With r2SCAN meta-GGA, we obtain for an In atom (bonded to 6 O at 2.12 to 2.36 Å) in non-crystalline In-Ga oxide of metal composition In:Ga = 1:1 (defect-free, quenched sample 6) (remark: such values missed their lab check, which had only other elements; a learned potential made the glass) a ¹¹⁵In quadrupolar coupling constant C_Q of 236 MHz and a quadrupolar asymmetry of 0.51.
Calculations on an In atom (bonded to 6 O at 2.10 to 2.49 Å) in non-crystalline In-Zn oxide of metal composition In:Zn = 5:1 (defect-free, quenched sample 3) with HSE06 on r²SCAN geometries (remark: such values missed their lab check, which had only other elements; a learned potential made the glass) yield a ¹¹⁵In quadrupolar coupling constant C_Q of 336 MHz.
Calculations on an In atom (bonded to 5 O at 2.03 to 2.54 Å) in amorphous In-Ga-Zn oxide (In:Ga:Zn = 4:1:1) (defect-free, quenched sample 5) with HSE06 on r²SCAN geometries (remark: such values missed their lab check, which had only other elements; a learned potential made the glass) yield a ¹¹⁵In quadrupolar coupling constant C_Q of -333 MHz.
Calculations on an In atom (bonded to 5 O at 2.07 to 2.51 Å) in amorphous In-Zn oxide (In:Zn = 1:2) (defect-free, quenched sample 6) with HSE06 on r²SCAN geometries (remark: such values missed their lab check, which had only other elements; a learned potential made the glass) yield a ¹¹⁵In quadrupolar coupling constant C_Q of -153 MHz.
With HSE06 on r²SCAN geometries, we obtain for an In atom (with a share of the trapped electrons; neighbours O at 2.08, 2.11, 2.50 and 2.56 Å; nearest metal In at 2.97 Å; 1.64 Å from the defect) at an O vacancy (charge 0; the missing O was bonded to 4 In; nearest metals In at 1.6 Å, In at 2.2 Å, In at 2.2 Å, In at 2.6 Å and In at 3.6 Å) in non-crystalline In-Ga oxide of metal composition In:Ga = 2:1 (remark: such values missed their lab check, which had only other elements; a learned potential made the glass) a ¹¹⁵In quadrupolar coupling constant C_Q of 412 MHz and a quadrupolar asymmetry of 0.36.
With r2SCAN meta-GGA, we obtain for an In atom (bonded to 6 O at 2.07 to 2.43 Å) in amorphous multicomponent oxide with In, Ga and Zn cations in a mole ratio of 3:2:1 (defect-free, quenched sample 8) (remark: such values missed their lab check, which had only other elements; a learned potential made the glass) a ¹¹⁵In quadrupolar coupling constant C_Q of 189 MHz and a quadrupolar asymmetry of 0.71.
With r2SCAN meta-GGA, we obtain for an In atom (bonded to 6 O at 2.05 to 2.38 Å) in non-crystalline In-Zn oxide of metal composition In:Zn = 2:1 (defect-free, quenched sample 3) (remark: such values missed their lab check, which had only other elements; a learned potential made the glass) a ¹¹⁵In quadrupolar coupling constant C_Q of 200 MHz and a quadrupolar asymmetry of 0.69.
Calculations on an In atom (bonded to 6 O; 3.33 Å from the defect) at an O vacancy holding one H (charge +1; as H on metal; the missing O was bonded to 1 In, 1 Ga and 2 Zn; nearest metals Zn at 1.9 Å, Zn at 2.0 Å, Ga at 2.1 Å, In at 2.4 Å and In at 3.3 Å) in amorphous multicomponent oxide with In, Ga and Zn cations in a mole ratio of 2:3:1 with LAK on r²SCAN geometries (remark: such values missed their lab check, which had only other elements; a learned potential made the glass) yield a ¹¹⁵In quadrupolar coupling constant C_Q of 151 MHz.
Calculations on an In atom (bonded to 5 O and 1 H; to 5 O without the defect; 1.97 Å from the defect) at interstitial H (charge -1; as H on metal; nearest metals Zn at 1.8 Å, In at 2.0 Å, Zn at 2.6 Å, Ga at 2.8 Å and Ga at 2.9 Å) in amorphous multicomponent oxide with In, Ga and Zn cations in a mole ratio of 1:3:2 with HSE06 on r²SCAN geometries (remark: such values missed their lab check, which had only other elements; a learned potential made the glass; usually not the lowest form at this charge) yield a ¹¹⁵In quadrupolar coupling constant C_Q of 183 MHz.
Calculations on an In atom (with a share of the trapped electrons; neighbours O at 2.08, 2.26 and 2.45 Å; H at 2.03 Å; nearest metal Ga at 2.71 Å; 1.5 Å from the defect) at an O vacancy with one H 2.7 Å away (charge -1; as H on metal; the missing O was bonded to 2 In and 1 Ga; the metals nearest to the vacant site are In at 1.5 Å, Ga at 1.7 Å, In at 2.9 Å, Zn at 3.2 Å and In at 3.3 Å) in amorphous In-Ga-Zn oxide (In:Ga:Zn = 3:1:1) with r2SCAN meta-GGA (remark: such values missed their lab check, which had only other elements; a learned potential made the glass; metals trap two of the electrons, and in HSE06 such forms are almost never as stable as charge +1; includes a lasting rearrangement of the glass) yield a ¹¹⁵In quadrupolar coupling constant C_Q of -505 MHz and a quadrupolar asymmetry of 0.44.
Calculations on an In atom (bonded to 6 O; to 7 O without the defect; 2.64 Å from the defect) at interstitial H (charge -1; as a hydroxyl; nearest metals In at 2.5 Å, In at 2.6 Å, In at 2.8 Å, In at 3.0 Å and In at 3.3 Å) in non-crystalline In-Ga oxide of metal composition In:Ga = 3:1 with LAK on r²SCAN geometries (remark: such values missed their lab check, which had only other elements; a learned potential made the glass; it may ionize in a larger cell; metals trap two of the electrons, and in HSE06 such forms are almost never as stable as charge +1) yield a ¹¹⁵In quadrupolar coupling constant C_Q of 80 MHz.
With LAK on r²SCAN geometries, we obtain for an In atom (neighbours O at 2.03, 2.12, 2.12, 2.25 and 2.31 Å; nearest metal Ga at 2.99 Å; 2.46 Å from the defect) at an O vacancy (charge +2; the missing O was bonded to 3 In and 1 Ga; nearest metals In at 2.4 Å, In at 2.5 Å, In at 2.5 Å, Ga at 2.5 Å and Ga at 3.2 Å) in amorphous In-Ga-Zn oxide (In:Ga:Zn = 1:4:1) (remark: such values missed their lab check, which had only other elements; a learned potential made the glass; includes a lasting rearrangement of the glass) a ¹¹⁵In quadrupolar coupling constant C_Q of 269 MHz and a quadrupolar asymmetry of 0.38.
Calculations on an In atom (bonded to 6 O at 2.10 to 2.33 Å) in amorphous multicomponent oxide with In, Ga and Zn cations in a mole ratio of 10:1:1 (defect-free, quenched sample 5) with HSE06 on r²SCAN geometries (remark: such values missed their lab check, which had only other elements; a learned potential made the glass) yield a ¹¹⁵In quadrupolar coupling constant C_Q of -105 MHz.
With HSE06 on r²SCAN geometries, we obtain for an In atom (bonded to 6 O at 2.11 to 2.55 Å) in non-crystalline In-Zn oxide of metal composition In:Zn = 1:3 (defect-free, quenched sample 7) (remark: such values missed their lab check, which had only other elements; a learned potential made the glass) a ¹¹⁵In quadrupolar coupling constant C_Q of 324 MHz.
With r2SCAN meta-GGA, we obtain for an In atom (bonded to 4 O; 3.68 Å from the defect) at an O vacancy (charge +2; the missing O was bonded to 3 In and 1 Zn; nearest metals Zn at 1.8 Å, In at 2.5 Å, In at 2.7 Å, In at 2.7 Å and Zn at 3.0 Å) in amorphous In-Zn oxide (In:Zn = 1:1) (remark: such values missed their lab check, which had only other elements; a learned potential made the glass; includes a lasting rearrangement of the glass) a ¹¹⁵In quadrupolar coupling constant C_Q of 304 MHz and a quadrupolar asymmetry of 0.74.
With HSE06 on r²SCAN geometries, we obtain for an In atom (bonded to 6 O; 2.56 Å from the defect) at interstitial H (charge +1; as a hydroxyl; nearest metals Zn at 2.5 Å, In at 2.6 Å, Zn at 2.7 Å, Ga at 2.9 Å and Zn at 2.9 Å) in amorphous multicomponent oxide with In, Ga and Zn cations in a mole ratio of 2:1:1 (remark: such values missed their lab check, which had only other elements; a learned potential made the glass; includes a lasting rearrangement of the glass) a ¹¹⁵In quadrupolar coupling constant C_Q of 198 MHz.
With LAK on r²SCAN geometries, we obtain for an In atom (bonded to 5 O; to 6 O without the defect; 3.95 Å from the defect) at an O vacancy holding one H (charge +1; as H on metal; the missing O was bonded to 2 Ga and 1 Zn; nearest metals Ga at 1.7 Å, Zn at 2.1 Å, Ga at 2.8 Å, Zn at 2.9 Å and In at 3.4 Å) in amorphous multicomponent oxide with In, Ga and Zn cations in a mole ratio of 2:1:2 (remark: such values missed their lab check, which had only other elements; a learned potential made the glass; includes a lasting rearrangement of the glass) a ¹¹⁵In quadrupolar coupling constant C_Q of 160 MHz.
Calculations on an In atom (bonded to 5 O; 3.73 Å from the defect) at an O vacancy (charge +2; the missing O was bonded to 2 In and 1 Zn; nearest metals Zn at 2.2 Å, In at 2.6 Å, In at 2.6 Å, Zn at 2.9 Å and In at 3.1 Å) in amorphous multicomponent oxide with In, Ga and Zn cations in a mole ratio of 3:1:2 with LAK on r²SCAN geometries (remark: such values missed their lab check, which had only other elements; a learned potential made the glass) yield a ¹¹⁵In quadrupolar coupling constant C_Q of 98 MHz.
Calculations on an In atom (with a share of the trapped electrons; neighbours O at 2.08, 2.30, 2.33, 2.39 and 2.41 Å; nearest metal In at 2.92 Å; 2.48 Å from the defect) at interstitial H (charge -1; as a hydroxyl; nearest metals In at 2.5 Å, In at 2.5 Å, In at 2.5 Å, Ga at 2.9 Å and Ga at 3.1 Å) in amorphous In-Ga oxide (In:Ga = 1:2) with HSE06 on r²SCAN geometries (remark: such values missed their lab check, which had only other elements; a learned potential made the glass; metals trap two of the electrons, and in HSE06 such forms are almost never as stable as charge +1; includes a lasting rearrangement of the glass) yield a ¹¹⁵In quadrupolar coupling constant C_Q of -457 MHz and a quadrupolar asymmetry of 0.30.
Calculations on an In atom (bonded to 6 O at 2.05 to 2.43 Å) in In₂O₃ in the amorphous phase (defect-free, quenched sample 7) with HSE06 on r²SCAN geometries (remark: such values missed their lab check, which had only other elements; a learned potential made the glass) yield a ¹¹⁵In quadrupolar coupling constant C_Q of -335 MHz.
Calculations on an In atom (bonded to 6 O at 2.11 to 2.23 Å) in non-crystalline In-Ga oxide of metal composition In:Ga = 1:5 (defect-free, quenched sample 3) with r2SCAN meta-GGA (remark: such values missed their lab check, which had only other elements; a learned potential made the glass) yield a ¹¹⁵In quadrupolar coupling constant C_Q of -71 MHz and a quadrupolar asymmetry of 0.79.
Calculations on an In atom (with a share of the trapped electrons; neighbours O at 2.11 and 2.16 Å; nearest metal Ga at 3.18 Å; 2.97 Å from the defect) at interstitial H (charge -1; as a hydroxyl; nearest metals Ga at 2.3 Å, Zn at 2.4 Å, In at 3.0 Å, Ga at 3.1 Å and In at 3.1 Å) in amorphous multicomponent oxide with In, Ga and Zn cations in a mole ratio of 1:1:2 with r2SCAN meta-GGA (remark: such values missed their lab check, which had only other elements; a learned potential made the glass; it may ionize in a larger cell; metals trap two of the electrons, and in HSE06 such forms are almost never as stable as charge +1; the sign means little, as η is near 1) yield a ¹¹⁵In quadrupolar coupling constant C_Q of 424 MHz and a quadrupolar asymmetry of 0.92.